Calculated properties

Task: estimate the MACE-MPA-0 (machine-learned potential) result for CaTi3O6 (space group P4/mmm) (remark: without LO-TO splitting).
Answer: ω_max(Γ) 739 cm⁻¹